Compound, Space group, System, Method, Result
Pb6S5Se, #12, at 1 GPa, r2SCAN meta-GGA, longest Pb–X distance (X = first-shell neighbor) 3.036 Å; dilatation ΔV/V -1.685 %
SrPbTi2O6, #44, under uniaxial strain of -1.5% in the [001] direction, DFT (PBE), longest Pb–X distance (X = first-shell neighbor) 3.124 Å; mean transverse normal strain 0.205 %
Pb5SnS4Se2, #12, under uniaxial strain of +1.5% in the [010] direction, DFT (PBE), longest Pb–X distance (X = first-shell neighbor) 3.084 Å; mean transverse normal strain -0.451 %
Pb2AsI, #38, -, rev-vdW-DF2, longest Pb–X distance (X = first-shell neighbor) 3.355 Å
ZrPbSi2O8, #47, at 2.5 GPa, DFT (PBE), longest Pb–X distance (X = first-shell neighbor) 2.131 Å; dilatation ΔV/V -1.377 %
Sr2PbO4, #55, -, DFT (PBEsol), longest Pb–X distance (X = first-shell neighbor) 2.297 Å
PbGe3Se4, #6, "(001) biaxial strain, ε = +3%", r2SCAN+rVV10, longest Pb–X distance (X = first-shell neighbor) 3.557 Å; ε_zz (z normal to the (001) plane) -1.387 %
Pb2Si, #44, under uniaxial strain of +0.75% in the [100] direction, r2SCAN meta-GGA, longest Pb–X distance (X = first-shell neighbor) 2.997 Å; mean transverse normal strain -0.225 %
MgPb2Se2Te, #44, "(010) biaxial strain, ε = -0.75%", DFT (PBEsol), longest Pb–X distance (X = first-shell neighbor) 3.222 Å; ε_zz (z normal to the (010) plane) 0.171 %
CaPb2Zr3O9, #38, under uniaxial strain of +1% in the [010] direction, DFT (PBEsol), longest Pb–X distance (X = first-shell neighbor) 2.330 Å; mean transverse normal strain -0.329 %
PbTiO3, #38, "(100) biaxial strain, ε = -3%", DFT (PBE), longest Pb–X distance (X = first-shell neighbor) 2.639 Å; ε_zz (z normal to the (100) plane) 2.333 %
PbAl2ZrO6, #44, "(010) biaxial strain, ε = -4.5%", DFT (PBEsol), longest Pb–X distance (X = first-shell neighbor) 2.477 Å; ε_zz (z normal to the (010) plane) 5.612 %